Computed values

an O vacancy in amorphous InGaZnO4 (cooled at 270 K/ps), 168-atom sample no. 6 | HSE06 (relaxed in HSE06) (remark: a learned potential made the glass; not checked against measurements) | macroscopic migration barrier, highest saddle on the easiest long-range path minus deepest-site energy, q = +2: 1.28 eV